* Ba2CaWN4 (Pbca): DFT (r2SCAN) conduction-band effective mass 1.20 m_0
* Na2Cr3Cl8 (C2/m): r²SCAN+U+rVV10 conduction-band effective mass 19.00 m_0
* BaSn2O3 (Cmcm): DFT (r2SCAN) conduction-band effective mass 0.26 m_0
* BeInPO4 (Pna21): DFT (r2SCAN) conduction-band effective mass 0.89 m_0
* LiTlCl4 (C2/m): r²SCAN+rVV10 conduction-band effective mass 0.56 m_0
* LiAu(IO3)4 (P-1): r²SCAN+rVV10 conduction-band effective mass 4.40 m_0
* KDy(CO3)2 (C2/c): DFT (r2SCAN) conduction-band effective mass 1.30 m_0
* K4TlBr5 (I4/m): r²SCAN+rVV10 conduction-band effective mass 0.57 m_0
* Bi(AsF6)F2 (P21/m): r²SCAN+rVV10 conduction-band effective mass 1.00 m_0
* Ba2PoO5 (C2/c): DFT (r2SCAN) conduction-band effective mass 0.69 m_0
* CuUF6 (P-1): r²SCAN+U conduction-band effective mass 1.80 m_0
* Rb2Li2ThO4 (C2/m): DFT (r2SCAN) conduction-band effective mass 0.50 m_0
* CsK2CdBr5 (I4/mcm): r²SCAN+rVV10 conduction-band effective mass 0.49 m_0
* SrCdIn2Cl6 (P4mm): r²SCAN+rVV10 conduction-band effective mass 0.59 m_0
* kapellasite (Cu3Zn(OH)6Cl2): r²SCAN+rVV10 conduction-band effective mass 4.40 m_0
* P4O7Se (P-1): r²SCAN+rVV10 conduction-band effective mass 1.60 m_0
* GeVF4 (Pmn21): r²SCAN+U conduction-band effective mass 1.10 m_0
* PbCu2O2 (C2/c): DFT (r2SCAN) conduction-band effective mass 0.43 m_0
* BaGdZn3GaO7 (P63mc): DFT (r2SCAN) conduction-band effective mass 0.33 m_0
* Cu2MnF8 (I-42m): r²SCAN+U conduction-band effective mass 9.90 m_0
* NaTlNiF6 (P-31c): r²SCAN+U conduction-band effective mass 0.79 m_0
* Cs3RbAu2P2 (Pm): r²SCAN+rVV10 conduction-band effective mass 0.39 m_0
* C9H12O8Zn (P-1): r²SCAN+rVV10 conduction-band effective mass 3.60 m_0
* Y2CrO6 (C2/c): DFT (r2SCAN) conduction-band effective mass 6.40 m_0
* CaGeO3 (I41/a): DFT (r2SCAN) conduction-band effective mass 0.43 m_0
* RbPr(CO3)2 (C2/c): DFT (r2SCAN) conduction-band effective mass 1.20 m_0
* MnScInS3 (Pnma): DFT (r2SCAN) conduction-band effective mass 1.00 m_0
* Cs2MnGeBr6 (Fm-3m): r²SCAN+U+rVV10 conduction-band effective mass 0.36 m_0
* BiMn2O2(PO4) (Pnma): r²SCAN+U conduction-band effective mass 1.00 m_0
* InTa(PO4)2 (C2/m): DFT (r2SCAN) conduction-band effective mass 1.60 m_0
* PrSc3(BO3)4 (C2/c): DFT (r2SCAN) conduction-band effective mass 9.20 m_0
* Sr2CoMoO6 (P-1): r²SCAN+U conduction-band effective mass 2.90 m_0